Calculated properties

GeNiV in No. 139 was studied in PBEsol+DMFT, where its maximum PM-phase persistent d-shell moment equals 0.315 μ_B, its max. d-shell μ_inst equals 1.871 μ_B and its ratio of the quasiparticle effective mass to the band mass equals 1.360.